First-principles data

We ran PBEsol on Sn3CdSe4 (Pm-3m, cubic) and found that its formation energy is -0.4 eV/atom.
We ran PBEsol on RbKTe (F-43m, cubic) and found that its formation energy is -1.0 eV/atom.
We ran PBEsol on ZrIrSb (F-43m) and found that its formation energy is -1.0 eV/atom.
We ran PBEsol on MnCo4InGa2 (Pmmm) and found that its formation energy is -0.1 eV/atom.
When KBaSb (P63/mmc) is calculated with PBEsol, the formation energy is -0.7 eV/atom.
When NbTaLu2O8 (P2, monoclinic) is calculated with r²SCAN, the formation energy is -3.5 eV/atom.
We ran PBEsol+D3 on InGaSTe (P-3m1) and found that its formation energy is -0.4 eV/atom.
We ran TM on RuTiCN (Pmm2, orthorhombic) and found that its formation energy is -0.2 eV/atom.
When c-BN is calculated with RPA@r2SCAN, the formation energy is -1.3 eV/atom. In experiments on BN (F-43m), the formation enthalpy is -266.8 kJ/mol (cubic (c-BN), 298 K, fluorine combustion calorimetry).
When AlB4N3P2 (Imm2, orthorhombic) is calculated with PBEsol, the formation energy is -0.3 eV/atom.
We ran r2SCAN+SOC on TiTa2Mo3 (P4/mmm) and found that its formation energy is -0.1 eV/atom.
When Al3PdZr2 (R-3m, rhombohedral) is calculated with optB88-vdW, the formation energy is -0.7 eV/atom.
We ran r2SCAN+D3(BJ)-ATM on Zr3CN2 (P-62m, hexagonal) and found that its formation energy is -1.2 eV/atom.
When CoNiCuSn2 (P3m1) is calculated with RPA@r2SCAN, the formation energy is -0.1 eV/atom.
When Ga2Ir3Sr (P6/mmm, hexagonal) is calculated with PET-OMat-S (machine-learned potential), the formation energy is -0.5 eV/atom.
When MgPbCdSnTe4 (P2/m) is calculated with SG4, the formation energy is -0.4 eV/atom.
We ran r2SCAN+D3(BJ) on HgZn3S4 (Cm) and found that its formation energy is -0.8 eV/atom.
When Nb2Hf (P-62m, hexagonal) is calculated with r2SCAN+rVV10 (remark: doubtful: it includes the strain energy of another functional's geometry), the formation energy is 0.3 eV/atom.
We ran PBEsol on CaIn2PbI3Br3 (P1) and found that its formation energy is -1.1 eV/atom.
When Zn3PbTe4 (P-43m) is calculated with TM, the formation energy is -0.2 eV/atom.
When NaICl2 (R-3m, rhombohedral) is calculated with r²SCAN, the formation energy is -1.0 eV/atom.
We ran r2SCAN+rVV10 on CoIrRuW (Pmmm, orthorhombic) and found that its formation energy is -0.1 eV/atom.
When AlMo2TiN4 (P3m1, trigonal) is calculated with HSE06 (remark: doubtful: it includes the strain energy of another functional's geometry), the formation energy is -0.7 eV/atom.
We ran WC on Na2TiCrTe4 (P2/m) (remark: doubtful: it includes the strain energy of another functional's geometry) and found that its formation energy is -0.6 eV/atom.
We ran r²SCAN on In2AlAs2Bi (Imm2, orthorhombic) and found that its formation energy is -0.3 eV/atom.
We ran r²SCAN on WMoSe2Te2 (P3m1, trigonal) (remark: doubtful: it includes the strain energy of another functional's geometry) and found that its formation energy is -0.4 eV/atom.
When Zn2Fe2La4BC (I4/mmm, tetragonal) is calculated with MACE-MPA-0 (machine-learned potential), the formation energy is -0.2 eV/atom.
We ran PET-OMAD-S (machine-learned potential) on AgCuZrMg (F-43m, cubic) and found that its formation energy is -0.1 eV/atom.
We ran r²SCAN on FeLuNO (P4/mmm, tetragonal) and found that its formation energy is -1.7 eV/atom.
When Ir7Zn (Fm-3m) is calculated with PBEsol, the formation energy is 0.0 eV/atom.
We ran OFR2 on ZrTa2Si2C5 (P3m1, trigonal) and found that its formation energy is -0.1 eV/atom.
We ran PBEsol on Sr4Li3AgAs4 (Imm2) and found that its formation energy is -1.0 eV/atom.